Computed values

## SnGeSiN4 (space group Pm), -1% uniaxial strain along [100]
PBE+D3(BJ) results
electron effective mass: 0.30 electron masses